monoclinic Cs2BaZn2S4 [C2/m] was studied in GGA-PBEsol, where its formation energy equals -1.26 eV per atom.
hexagonal SrCaGe [P-62m] was studied in GGA-PBEsol, where its formation energy equals -0.60 eV per atom.
rhombohedral PtNiF2 [R-3m] was studied in r²SCAN, where its formation energy equals -1.20 eV per atom.
Within PET-OMAD-S (machine-learned potential), tetragonal Zr2TiSi2 [P4/mbm] is found to have a formation energy of -0.93 eV per atom.
trigonal BaCaZn2Ge2 [P-3m1] was studied in PET-OMAD-S (machine-learned potential), where its formation energy equals -0.53 eV per atom.
Within MACE-MPA-0 (machine-learned potential), rhombohedral Pb3Nb2O8 [R-3m] is found to have a formation energy of -2.03 eV per atom.
Within SOGGA, trigonal Ti8C3P2N3 [P-3m1] is found to have a formation energy of -1.38 eV per atom.
Within r2SCAN+SOC, Ba12Al2Zn [I4/m] (remark: doubtful: it includes the strain energy of another functional's geometry) is found to have a formation energy of -0.08 eV per atom.
orthorhombic BaSrPdAg3Ga4 [I212121] was studied in MS0 (remark: doubtful: it includes the strain energy of another functional's geometry), where its formation energy equals -0.45 eV per atom.
orthorhombic Ta2VNi6Zn3 [Cmmm] was studied in r²SCAN, where its formation energy equals -0.23 eV per atom.
A sheet of Ti2STe3 [Pm] (1 layer) was studied in rVV10, where its formation energy equals -0.74 eV per atom.
Within DFT-LDA, orthorhombic Cs4Na2Li2Te3Se [Fmm2] is found to have a formation energy of -1.09 eV per atom.
BaPt4B4 [I4/m] was studied in GGA-PBEsol, where its formation energy equals -0.43 eV per atom.
Within r2SCAN+SOC, orthorhombic Ba2PtAuAl4 [Amm2] (remark: doubtful: it includes the strain energy of another functional's geometry) is found to have a formation energy of -0.73 eV per atom.
Within r²SCAN, cubic ordered Mg0.5Zn0.5Sc [Fm-3m] is found to have a formation energy of -0.20 eV per atom.
orthorhombic Ca3TaN3 [Cmcm] was studied in N12 (remark: doubtful: it includes the strain energy of another functional's geometry), where its formation energy equals -0.87 eV per atom.
Within MS0, tetragonal Sc4RhGa3 [P4/mmm] (remark: doubtful: it includes the strain energy of another functional's geometry) is found to have a formation energy of -0.75 eV per atom.
Within PET-OMAD-S (machine-learned potential), Ta3Mo3C4N2 [P2] is found to have a formation energy of -0.59 eV per atom.
hexagonal LiBeAs [P63mc] was studied in rev-vdW-DF2 (remark: doubtful: it includes the strain energy of another functional's geometry), where its formation energy equals -0.48 eV per atom.
tetragonal FeNbGe2 [P4/nmm] was studied in HSE (remark: doubtful: it includes the strain energy of another functional's geometry), where its formation energy equals -0.35 eV per atom.
hexagonal SrLa2Ag6 [P6/mmm] was studied in PET-OMAD-S (machine-learned potential) (remark: doubtful: it relaxed to a cell whose proportions differ from the given one's by over 8%), where its formation energy equals -0.26 eV per atom.
Within r²SCAN, RbMgCrF6 [P312] is found to have a formation energy of -3.37 eV per atom.
orthorhombic TaNiTe2 [Pmna] was studied in HSE06+D3(BJ) (remark: doubtful: it includes the strain energy of another functional's geometry), where its formation energy equals -0.46 eV per atom.
orthorhombic Hf5TaRu6 [Immm] was studied in HSE (remark: doubtful: it includes the strain energy of another functional's geometry), where its formation energy equals -0.92 eV per atom.